HSE06 with spin-orbit coupling gives nevskite (bismuth monoselenide) a calculated electronic band gap of 0.00 eV.

r²SCAN predicts that the potassium thulium oxide KTmO₂ in R3̄m has a minimum swap energy ΔE_swap over pairs of unlike atoms of 3.83 eV.

r²SCAN gives the (312) facet of Ho-Au-Zn compound HoAu₂Zn₉ in I4₁/amd a specific surface energy of 1.17 J/m^2.

r2SCAN+rVV10 predicts that the barium arsenide Ba₃As₄ in Fdd2 has a bulk modulus of 37 GPa.

r2SCAN+rVV10 predicts that In2SnTe in P4/nmm has an atomic volume of 29.6 Å3/atom.

r²SCAN gives NbTeSe in R3m (remark: the magnetic order is undecided) a site magnetic moment (max.) of 0.54 μB, a Js of 0.13 T, a magnitude of the spin polarization at the Fermi level of 59 % and an energy change from FM to the most stable non-FM ordering of 1 meV per magnetic atom.

r2SCAN+rVV10 gives the (100) facet of La-Zn-Al compound La₂Zn₅Al in Cmcm a specific surface energy of 1.34 J/m^2.

r²SCAN predicts that Ti₈BC₃ in R3̄m (spin-unpolarized) has an E_form of -0.63 eV/atom.

r²SCAN predicts that the (100) facet of Gd-Ni-In compound GdNi₄In in F4̄3m has a work function of 3.12 eV.

r2SCAN with independent particles and HSE06's gap predicts that ordered Mg₀.₅Cd₀.₅Se in P4̄m2 (gap: HSE06, wavelength: 589, thickness: 500) has a spread of the absorption onset energy E_onset between polarisations of 0.09 eV, an α at λ = 589 nm of 0.00 per μm, a theoretical maximum solar cell efficiency for a film 500 nm thick of 12.6 % and an electronic contribution to the relative permittivity at the independent-particle level of 5.11.

r2SCAN+D4 predicts that Bi2GeS4 in R3m has a mass per unit volume of 5.88 g cm⁻³ and a ΔE vs. competing phases of 92 meV per atom.

r²SCAN predicts that the La-Ir-Ga compound La₂Ir₂Ga in Cmce has an E_form of -0.82 eV/atom.